DFT results

Compound  Space group  Theory  Formation energy [eV per atom]
La2YLuO6  P21/c  SevenNet-0 (machine-learned potential)  -3.6